Calculations on an O atom (bonded to 1 In, 1 Ga and 1 Zn; 3.67 Å from the defect) at an O vacancy holding one H (charge -1; as H on metal; the missing O was bonded to 1 In, 2 Ga and 1 Zn; nearest metals Zn at 1.8 Å, Ga at 2.2 Å, Ga at 2.4 Å, In at 2.5 Å and Ga at 2.9 Å) in InGaZnO<sub>4</sub> (amorphous) with r²SCAN (remark: not checked against measurements; a learned potential made the glass; it may ionize in a larger cell; metals trap two of the electrons, and in HSE06 such forms are almost never as stable as charge +1; includes a lasting rearrangement of the glass; without the cell's charged background, about 0.2 eV higher per unit of positive charge; with the core hole its sign may differ) yield an initial-state O 1s core-level binding energy shift relative to the O average in the defect-free film of 0.03 eV and an O 1s binding energy shift in the initial-state approximation, relative to the same atom without the defect of 0.15 eV.